alpha-quartz SiO2 (+2% biaxial strain in the (0001) plane) was studied in r2SCAN+D3(BJ)-ATM, where its lowest optical phonon at the zone centre (negative if imaginary) equals 123.4 cm⁻¹, its mean electronic relative permittivity equals 2.362, its long-wavelength refractive index (mean over directions) equals 1.537 and its birefringence (extraordinary less ordinary index) equals 0.003. In the lab, unstrained SiO2 (quartz, P3121) shows a refractive index of 1.544 (at 589 nm, birefringent) and a size of the birefringence of 0.009 (approximate value). In the lab, unstrained SiO2 (α-quartz, P3121) shows an electronic permittivity of 2.4.
BaAlGeH (P3m1) (on the lattice of SrAlGeH) was studied in GGA-PBEsol, where its lowest optical phonon at the zone centre (negative if imaginary) equals 122.6 cm⁻¹.
Within DFT-LDA, epsilon-InSe (P-6m2) (-0.8% biaxial strain in the (0001) plane) is found to have a lowest optical phonon at the zone centre (negative if imaginary) of 17.48 cm⁻¹.
TiGeO4 (F-43m) was studied in GGA-PBEsol, where its lowest optical phonon at the zone centre (negative if imaginary) equals -55.27 cm⁻¹.